Si(001)-(2×1):H surface (termination intact outside the sites involved), band of the symmetric Si-H stretch of SiH3 bonded to Ge (one mode per cell) at the reacting site after the step SiH3CH3(g) → SiH3* + CH3* (at neighbouring atoms of two dimers in one row (bare Ge and bare Ge)), in-plane cell area of 2.4 nm² by r²SCAN+rVV10 (remark: not checked against measurements; this method's intensities are noisy on Si and Ge, and weak ones by twofold or more; the product may have lower forms) => integrated IR absorption intensity per cell, polarised along the surface normal 27 km/mol
α-cristobalite SiO2(101) surface with 4.9 single silanol groups per nm², band of the wag of CH2 bonded to C and Si (mixed with the rock of CH3 bonded to C; one mode per cell) at the reacting site after the step O-H* + Si(nPr)(OMe)3 → O-Si(nPr)(OMe)2* + MeOH, in-plane cell area of 1.6 nm² by DFT-PBEsol (remark: not checked against measurements; the product may have lower forms; rough, from few k-points) => in-plane infrared intensity Ix + Iy per cell 29 km/mol
hydroxylated α-Al2O3(0001), with 15.3 bridging OH per nm², band of the bend of OH bonded to two Al (the highest in wavenumber of 3 such; 6 modes per cell) at the reacting site before the step O-H* + HfCl4 → O-HfCl3* + HCl, 1.4 nm² cell by rev-vdW-DF2 (remark: not checked against measurements) => integrated IR absorption intensity per cell, polarised along the surface normal 49 km/mol
β-Si3N4(0001) (NH2: 6.0 nm⁻², NH: 6.0 nm⁻²), band of the wag of CH2 bonded to C and N (mixed with the umbrella of CH3 bonded to C; 2 modes per cell) at the reacting site after the step N-H* + Hf(NEtMe)4 → N-Hf(NEtMe)3* + HNEtMe, in-plane cell area of 1.5 nm² by rev-vdW-DF2 (remark: not checked against measurements; the product may have lower forms) => integrated IR absorption intensity per cell, polarised along the surface normal 2.5 km/mol
hydroxylated MgO(111), with 13.1 bridging OH per nm², band of the rock of CH3 bonded to Si (mixed with the antisymmetric Si-C stretch of CH3 bonded to Si; the 3rd highest in wavenumber of 3 such; 2 modes per cell) at the reacting site after the step O-H* + SiMe3(NMe2) → O-SiMe3* + HNMe2, in-plane cell area of 0.9 nm² by r²SCAN+rVV10 (remark: not checked against measurements; the product may have lower forms) => integrated IR absorption intensity per cell, polarised along the surface normal 0.0 km/mol
hydroxylated w-ZnO(0001) with a bridging OH density of 5.6 nm⁻², band of the antisymmetric Si-C stretch of CH3 bonded to Si (mixed with the rock of CH3 bonded to Si; one mode per cell) at the reacting site after the step O-H* + SiMe3(NMe2) → O-SiMe3* + HNMe2, in-plane cell area of 1.1 nm² by rev-vdW-DF2 (remark: not checked against measurements; the slab has an unscreened polarization field; the product may have lower forms) => integrated IR absorption intensity per cell, polarised along the surface normal 0.3 km/mol
hydroxylated (111) surface of bixbyite In2O3 with a bridging OH density of 3.4 nm⁻², band of the bend of OH bonded to two In (one mode per cell) at the reacting site before the step O-H* + SiMe3(NMe2) → O-SiMe3* + HNMe2, in-plane cell area of 1.8 nm² by rev-vdW-DF2 (remark: not checked against measurements) => integrated IR absorption intensity per cell, polarised along the surface normal 0.1 km/mol
hydroxylated (001) surface of monoclinic HfO2 with 7.6 bridging OH groups per nm², band of the antisymmetric Hf-O stretch of O bonded to three Hf (mixed with the skeletal bend at Hf bonded to seven O; the 3rd highest in wavenumber of 3 such; one mode per cell) at the reacting site after the step O-H* + HfCl4 → O-HfCl3* + HCl, in-plane cell area of 1.1 nm² by r²SCAN+rVV10 (remark: not checked against measurements; the product may have lower forms; less sure, as it couples to atoms that were held) => integrated IR absorption intensity per cell, polarised along the surface normal 1.2 km/mol